Calculations on ZrTi3Mn6Si2 [P3m1] with r2SCAN (remark: the magnetic order is undecided) yield a maximum local moment m_max of 2.53 μB, a Js of 0.16 T and an absolute value of the spin polarization at EF of 18 %. With r2SCAN, we obtain for BaMoO₃ [#194] a maximum local moment m_max of 0.69 μB, a Js of 0.00 T and an absolute value of the spin polarization at EF of 0.00 %.